Calculated properties

Crystal	Symmetry	Functional	DOS within ~0.2 eV of E_F [states/eV per atom]	Spin polarisation of the electronic states near the Fermi level [%]	Maximum local spin moment [Bohr magnetons]
YCo2Zn	R3m, No. 160	HISS	0.269	73.55	1.990